First-principles data

We ran r2SCAN+rVV10 on the Si<sub>Zn</sub> defect in ZnTe [F-43m] and found that its d<sub>min</sub>(Si–Te), q = 0 is 2.67 Å, its Si off-site displacement, q = 0 is 1.82 Å, its d<sub>min</sub>(Si–Zn), q = -2 is 2.41 Å and its Si off-site displacement, q = -2 is 2.26 Å. When He bound to the Si vacancy in TiSi<sub>2</sub> [Fddd] is calculated with RPBE on rescaled r2SCAN geometries (remark: not checked against measurements), the log10 of the vacancy-to-host-atom ratio at which half of the helium is trapped at 100 °C is -35.3, the log10 of the vacancy-to-host-atom ratio at which half of the helium is trapped at 400 °C is -19.6 and the log10 of the vacancy-to-host-atom ratio at which half of the helium is trapped at 800 °C is -12.3.